| Crystal | Symmetry | System | Theory | Computed largest E<sub>g</sub> near the Fermi energy [eV] | Computed highest occupied to lowest unoccupied eigenvalue gap [eV] |
|---|---|---|---|---|---|
| B<sub>3</sub>P<sub>2</sub>As | Pmm2, no. 25 | Ge<sub>B</sub> center (site 2 of 4), 1 in 12 | HSE06 | 1.395 | 0.000 |
| potassium cadmium trichloride (KCdCl<sub>3</sub>) | Imma, no. 74 | Zn<sub>Cd</sub> center, 1 in 6 | PBEsol | 2.649 | 2.649 |
| Co<sub>2</sub>TeO<sub>3</sub>Cl<sub>2</sub> | - | N<sub>O</sub> center (site 2 of 2) in a sheet, 1 in 12 | r²SCAN | 0.395 | 0.362 |
| ordered ZnS<sub>0.25</sub>Se<sub>0.75</sub> | Amm2, no. 38 | - | MN15 | 3.737 | 3.737 |